At the RPBE level, the (001) surface of Cu2Sb-type MnAlGe (P4/nmm) (remark: on (001), next to Al and Ge) shows an E_a(H₂(g) dissociative adsorption, RPBE) of 0.56 eV, an E_TS for H₂ dissociation in RPBE of 0.56 eV and a RPBE dissociative adsorption energy of H₂ (adjacent fragments) of -0.10 eV. According to RPBE, AlCo₃Fe₂(101̄2) (P3̄m1) (remark: on (10−12), nearest to Co) has an E_a(H₂(g) dissociative adsorption, RPBE) of 0.14 eV and an E_TS for H₂ dissociation in RPBE of 0.14 eV. At the RPBE level, Cu₄Ge(121) (I4/m) (remark: on (121), next to Cu) shows an E_a(H₂(g) dissociative adsorption, RPBE) of 0.766 eV, an E_TS for H₂ dissociation in RPBE of 0.77 eV and a RPBE dissociative adsorption energy of H₂ (adjacent fragments) of -0.26 eV. At the RPBE level, In₃HfMg₂(001) (P4/mmm) (remark: on the Mg side of (001), next to Mg) shows an E_a(H₂(g) dissociative adsorption, RPBE) of 0.598 eV, an E_TS for H₂ dissociation in RPBE of 0.60 eV and a RPBE dissociative adsorption energy of H₂ (adjacent fragments) of -1.00 eV. At the RPBE level, MnP-type NiSi(011) (Pnma) (remark: on (011), next to Ni) shows an E_a(H₂(g) dissociative adsorption, RPBE) of 0.768 eV and an E_TS for H₂ dissociation in RPBE of 0.77 eV. At the RPBE level, Cu₄SbP₁₀(101̄1) (R3m) (remark: on the CuP3 side of (10−11), next to P) shows an E_a(H₂(g) dissociative adsorption, RPBE) of 1.134 eV, an E_TS for H₂ dissociation in RPBE of 1.13 eV and a RPBE dissociative adsorption energy of H₂ (adjacent fragments) of 0.20 eV. At the RPBE level, CuHf₂As(101̄) (P2₁/m) (remark: on (10−1), next to Cu and Hf) shows an E_a(H₂(g) dissociative adsorption, RPBE) of 0.12 eV, an E_TS for H₂ dissociation in RPBE of 0.12 eV and a RPBE dissociative adsorption energy of H₂ (adjacent fragments) of -0.56 eV. According to RPBE, ZrGeSi(021) (Cmcm) (remark: on (021), next to Si and Zr) has an E_a(H₂(g) dissociative adsorption, RPBE) of 0.58 eV and an E_TS for H₂ dissociation in RPBE of 0.58 eV. According to RPBE, Sc₉As₅O₅(001) (P4/n) (remark: on the O side of (001), next to Sc) has an E_a(H₂(g) dissociative adsorption, RPBE) of 0.652 eV, an E_TS for H₂ dissociation in RPBE of 0.65 eV and a RPBE dissociative adsorption energy of H₂ (adjacent fragments) of -0.44 eV. At the RPBE level, hexagonal ZrO(101̄1) (remark: on (10−11), with the saddle 0.24 eV below the gas) shows an E_a(H₂(g) dissociative adsorption, RPBE) of 0.00 eV. At the RPBE level, InCo₃N(100) (Pm3̄m) (remark: on the Co2N side of (100), next to Co) shows an E_a(H₂(g) dissociative adsorption, RPBE) of 0.59 eV, an E_TS for H₂ dissociation in RPBE of 0.59 eV and a RPBE dissociative adsorption energy of H₂ (adjacent fragments) of 0.46 eV. At the RPBE level, Ru₂YSi₂(001) (I4/mmm) (remark: on (001), next to Si and Y) shows an E_a(H₂(g) dissociative adsorption, RPBE) of 0.46 eV, a RPBE energy barrier for H₂ dissociation from the molecularly adsorbed state of 0.53 eV, an E_TS for H₂ dissociation in RPBE of 0.46 eV and a RPBE dissociative adsorption energy of H₂ (adjacent fragments) of -0.28 eV. According to RPBE, the (11-21) surface of TmMgIn (P-62m) (remark: on the MgIn side of (11−21), next to Tm) has an E_a(H₂(g) dissociative adsorption, RPBE) of 0.059 eV.